1. ZrTa2MoSi8 (space group C222): PET-OMAD-S (machine-learned potential) energy of formation -0.57 eV/atom
2. Ag4BN2Cl (space group P4/mmm): PET-OMAD-S (machine-learned potential) energy of formation 0.19 eV/atom